Computed values

crystal; symmetry; theory; formation enthalpy [eV atom⁻¹]
Pd2InGe; P21/m; DFT-r2SCAN; -0.45
MnCoNiSb; F-43m; DFT-r2SCAN; -0.11
FeNi2ZnN; P4/mmm; DFT-r2SCAN; -0.16
Y3V2N6; I4/mmm; DFT-r2SCAN; -1.57